First-principles data

DFT-r2SCAN predicts that TiVCu in No. 129 has an interband part of Im ε(ω) at a photon energy of 0.5 eV of 60, an interband part of Im ε(ω) at a photon energy of 0.75 eV of 35, an interband part of Im ε(ω) at a photon energy of 1 eV of 27, an interband part of Im ε(ω) at a photon energy of 1.25 eV of 28, an interband part of Im ε(ω) at a photon energy of 1.5 eV of 25 and an interband part of Im ε(ω) at a photon energy of 2 eV of 28.
r2SCAN+rVV10 predicts that P3N3Cl3F3 in No. 36 has an average atomic basin volume of phosphorus from Bader analysis of 3.8 Å³, an average atomic basin volume of nitrogen from Bader analysis of 19.6 Å³, an average atomic basin volume of chlorine from Bader analysis of 31.8 Å³ and an average atomic basin volume of fluorine from Bader analysis of 16.2 Å³.
DFT-r2SCAN predicts that DyNi4Cd in No. 216 has a G of 68.8 GPa, a Young's modulus of 179 GPa, a ν of 0.30, a density ρ of 10.1 g/cm³, an inverse volume compressibility of 148 GPa and a universal anisotropy of 0.11.
r2SCAN+rVV10 gives C10H6Br2O2S3 in No. 2 an effective mass of holes at 18° to the a-axis of 6.8 m₀, an effective mass of holes at 17° to the c-axis of 8.1 m₀ and an effective mass of holes at 6° to the ac-plane normal of 23 m₀.
DFT-HSE06 predicts that K5ScO4 in No. 59 has a calculated lowest direct bandgap of 3.62 eV and a calculated E_gap with SO coupling of 3.62 eV.
r2SCAN+rVV10 gives TaNi2S3 in No. 11 a bulk modulus B0 of 50 GPa.
DFT-r2SCAN gives Mg5AuGa4 in P4/mmm a Bader partial charge averaged over Mg sites of 1.57 e, a Bader partial charge averaged over Au sites of -1.90 e and a Bader partial charge averaged over Ga sites of -1.48 e.
DFT-r2SCAN gives TaRhIrPd in No. 47 a heat of formation of -0.6 eV atom⁻¹.